Computed values

MACE-MPA-0 (machine-learned potential) gives RbBaP [P63/mmc] an elastic constant C44 of 21.86 GPa, a VRH Poisson's ratio of 0.266, a longitudinal wave speed c_L in a polycrystal of 3.532 km/s, a polycrystalline transverse sound velocity of 1.993 km/s and a Debye temperature (elastic) of 205.7 K.